Computed values

According to transition-state theory on optB88-vdW//r2SCAN+rVV10, the reaction [CH3O3S]* + MoCl5 → Cl* + [CH3O3S]MoCl4 at a full inhibitor layer of methanesulfonic acid (bound by MeSO3H + OH* → CH3SO3* + H2O; 3.6 per nm²) on OH-terminated amorphous Al2O3 (7.2 OH nm⁻²) (1.11 nm² slab cell, gas phase at 10 Pa) (remark: not checked against measurements; from a constrained structure, not a true saddle; in the adsorbed product the ligand only bridges to the surface; one patch of a glass that a learned potential made; the slab has a lower form; the true top may be higher; with estimated vibrations) has a log10 of the net rate per site in s⁻¹ at 250 °C, for this reaction in the absence of competing ones of -3.9, a log10 of the net rate per site in s⁻¹ at 400 °C, for this reaction in the absence of competing ones of -3.6 and a log10 of the net rate per site in s⁻¹ at 550 °C, for this reaction in the absence of competing ones of -3.3.
According to transition-state theory on r2SCAN+rVV10, the reaction Ru(dmpd)2 → C14H21Ru* + H* (by C-H scission; Ru(dmpd)2 = bis(2,4-dimethylpentadienyl)ruthenium) on bare W(110) (1.13 nm² cell, gas at 10 Pa) (remark: this method missed its lab check on sticking probabilities; crowded by its periodic images; the adsorbed molecule has a nearly broken bond) has a log10 of the net rate per site in s⁻¹ at 150 °C, for this reaction in the absence of competing ones of 4.2, a log10 of the net rate per site in s⁻¹ at 250 °C, for this reaction in the absence of competing ones of 4.1, a log10 of the net rate per site in s⁻¹ at 350 °C, for this reaction in the absence of competing ones of 4.1 and a log10 of the net rate per site in s⁻¹ at 450 °C, for this reaction in the absence of competing ones of 4.1.
At the transition-state theory on HSE06-D3(BJ)//r2SCAN+rVV10 level, the reaction O-H* + SiH3(NiPr2) → O-SiH2(NiPr2)* + H2 (SiH3(NiPr2) = (diisopropylamino)silane) on amorphous SiO2 with 4.1 OH per nm² (1.45 nm² cell, gas at 10 Pa) (remark: r2SCAN+rVV10 missed its lab check on sticking probabilities; one patch of a glass that a learned potential made; the adsorbed and transition states count from slightly different forms of the surface; the slab has a lower form; with estimated vibrations) shows a log10 of the net rate per site in s⁻¹ at 150 °C, for this reaction in the absence of competing ones of -10.4, a log10 of the net rate per site in s⁻¹ at 250 °C, for this reaction in the absence of competing ones of -8.9, a log10 of the net rate per site in s⁻¹ at 350 °C, for this reaction in the absence of competing ones of -7.9 and a log10 of the net rate per site in s⁻¹ at 450 °C, for this reaction in the absence of competing ones of -7.2.
According to transition-state theory on HSE06-D3(BJ)//r2SCAN+rVV10, the reaction MoCl5 → MoCl4* + Cl* at a full inhibitor layer of acetylacetone (enol) (bound by Hacac + OH* → C5H7O2* + H2O; 3.1 per nm²) on OH-terminated amorphous Ta2O5 (4.7 OH nm⁻²) (1.27 nm² slab cell, gas phase at 10 Pa) (remark: not checked against measurements; a product has no bond to the surface, and might desorb; a surface atom is drawn up, over an unknown barrier; from a constrained structure, not a true saddle; one patch of a glass that a learned potential made; other bonds change too; the product can fall back, so it assumes a further step that takes 1 s; the slab has a lower form; with estimated vibrations) has a log10 of the net rate per site in s⁻¹ at 250 °C, for this reaction in the absence of competing ones of 4.1, a log10 of the net rate per site in s⁻¹ at 400 °C, for this reaction in the absence of competing ones of 3.6 and a log10 of the net rate per site in s⁻¹ at 550 °C, for this reaction in the absence of competing ones of 2.8.
According to transition-state theory on optB88-vdW//r2SCAN+rVV10, the reaction N-H* + MoCl5 → N-MoCl4* + HCl at a full inhibitor layer of butylamine (bound by BuNH2 → C4H11N*; 1.7 per nm²), less one molecule per cell, on non-crystalline Si3N4 with 4.3 surface NH2 and 4.3 surface NH per square nanometer (1.16 nm² slab cell, gas phase at 10 Pa) (remark: not checked against measurements; an unconfirmed saddle; its edge-sharing tetrahedra may be unusually reactive; one patch of a glass that a learned potential made; the separated products may be too high; the slab has a lower form; with estimated vibrations) has a log10 of the net rate per site in s⁻¹ at 250 °C, for this reaction in the absence of competing ones of 4.1, a log10 of the net rate per site in s⁻¹ at 400 °C, for this reaction in the absence of competing ones of 4.1 and a log10 of the net rate per site in s⁻¹ at 550 °C, for this reaction in the absence of competing ones of 4.0.
According to transition-state theory on r2SCAN+rVV10, the reaction MoCl5 → MoCl4* + Cl* at a full inhibitor layer of (dimethylamino)trimethylsilane (bound by SiMe3(NMe2) + H* → SiC3H9* + C2H7N; 2.5 per nm²) on model Ru native oxide: disordered RuO2 overlayer on Ru(0001), 3.8 OH per nm² (1.57 nm² slab cell, gas phase at 10 Pa) (remark: not checked against measurements; one patch of a glass that a learned potential made; the product can fall back, so it assumes a further step that takes 1 s; the top may be a constrained point on the way into the layer; with estimated vibrations) has a log10 of the net rate per site in s⁻¹ at 250 °C, for this reaction in the absence of competing ones of -9.8, a log10 of the net rate per site in s⁻¹ at 400 °C, for this reaction in the absence of competing ones of -10.9 and a log10 of the net rate per site in s⁻¹ at 550 °C, for this reaction in the absence of competing ones of -11.5.
According to transition-state theory on r2SCAN+rVV10, the reaction HfCp(NMe2)3 → Hf(C5H5)(NMe2)2* + NMe2* (HfCp(NMe2)3 = (cyclopentadienyl)tris(dimethylamido)hafnium) at a full inhibitor layer of benzenethiol (bound by PhSH → C6H5* + S* + ½ H2; 1.9 per nm²) on clean Ru(0001) (1.57 nm² slab cell, gas phase at 10 Pa) (remark: not checked against measurements; from a constrained structure, not a true saddle; the inhibitors move aside, over an unknown barrier; the product can fall back, so it assumes a further step that takes 1 s; with estimated vibrations) has a log10 of the net rate per site in s⁻¹ at 150 °C, for this reaction in the absence of competing ones of -18.1, a log10 of the net rate per site in s⁻¹ at 250 °C, for this reaction in the absence of competing ones of -18.0 and a log10 of the net rate per site in s⁻¹ at 350 °C, for this reaction in the absence of competing ones of -18.4.
According to transition-state theory on HSE06-D3(BJ)//r2SCAN+rVV10, the reaction OH* + BuNH2 → C4H10N* + H2O (BuNH2 = butylamine) on amorphous HfO2 with 6.7 OH per nm² (1.19 nm² cell, gas at 10 Pa) (remark: r2SCAN+rVV10 missed its lab check on sticking probabilities; one patch of a glass that a learned potential made) has a log10 of the net rate per site in s⁻¹ at 150 °C, for this reaction in the absence of competing ones of -4.6, a log10 of the net rate per site in s⁻¹ at 250 °C, for this reaction in the absence of competing ones of -0.7, a log10 of the net rate per site in s⁻¹ at 350 °C, for this reaction in the absence of competing ones of 0.2 and a log10 of the net rate per site in s⁻¹ at 450 °C, for this reaction in the absence of competing ones of 0.4.